Compound & Space group & System & Method & Remark & Result \\
\hline
enargite (Cu3AsS4) & - & - & r2SCAN & - & electron effective mass me* along the a direction 0.14 m0; b-axis electron effective mass 0.16 m0; electron effective mass along c 0.20 m0 \\
GaPt5Sb & P4/mmm & - & r2SCAN & - & antimony 5s occupation number per atom 1.5; band center ε_5s − EF of occupied Sb states -10.85 eV; antimony 5p occupation number per atom 3.3; band center ε_5p − EF of occupied Sb states -4.81 eV \\
C15H12AgF3N4O3S & P-1 & - & r2SCAN+rVV10 & - & Bader partial charge averaged over F sites -0.68 e \\
ZnPdYSi2 & I-4m2 & - & r2SCAN & - & Vzz(Zn) -1.42 ×10²¹ V/m²; zinc electric field gradient (EFG) asymmetry parameter 0.00; size of the Zn NMR quadrupolar coupling CQ 4.20 MHz; highest ν_NQR(Zn) 1.26 MHz; Vzz(Si) 1.06 ×10²¹ V/m²; silicon electric field gradient (EFG) asymmetry parameter 0.64 \\
CrLaSb3 & Pbcm & - & r2SCAN+rVV10 & - & La 5d projected DOS at the Fermi level (states/eV per La atom) 0.37; La 4f projected DOS at the Fermi level (states/eV per La atom) 0.091; Cr 3d projected DOS at the Fermi level (states/eV per Cr atom) 0.54; Sb 5s projected DOS at the Fermi level (states/eV per Sb atom) 0.038; Sb 5p projected DOS at the Fermi level (states/eV per Sb atom) 0.31 \\
Ca3Y9Al18CrSiO48 & P1 & - & r2SCAN+U & - & saturation magnetisation μ_0M_s 0.013 T \\
CaPd6Sb & P4/mmm & - & r2SCAN & - & C_abs/V of a small sphere in water (400–700 nm) 16 μm²/μm³; C_abs/V of a small sphere in water (700–1350 nm) 4.2 μm²/μm³ \\
RbSrI2Br & P4/mmm & - & r2SCAN+rVV10 shifted to the HSE06 gap & - & static index of refraction (electronic only) 1.73; high-frequency dielectric constant 3.00; n(589 nm) 1.77; Δn(λ → ∞) 0.023; birefringence Δn at 589 nm 0.027; Abbe number 26 \\
Pd2Pt4Sb & P1 & - & r2SCAN & - & plasma frequency 2.70 eV; vF,rms 2.33 ×10⁵ m/s; product of electrical resistivity ρ and carrier mean free path λ 18.4 ×10⁻¹⁶ Ω m²; smallest principal plasma frequency 2.32 eV; ωp,max 3.08 eV; ρ0λ along the best axis 15.5 ×10⁻¹⁶ Ω m² \\
CuPr2RbS4 & Cmcm & - & HSE06 & 4f levels left out & calculated smallest direct gap 1.82 eV \\
Co3V2MgSb3 & Cc & Sb-121 Mossbauer data & r2SCAN & - & site-averaged isomer shift δIS (rel. to InSb) 2.86 mm/s \\
V2U2Cs4O13 & Pmmn & - & r2SCAN & - & bulk/shear modulus ratio 1.83; longitudinal sound velocity 3.33 km/s; shear sound velocity 1.87 km/s; average sound velocity 2.08 km/s; ΘD 230 K; minimum lattice thermal conductivity 0.54 W/m·K \\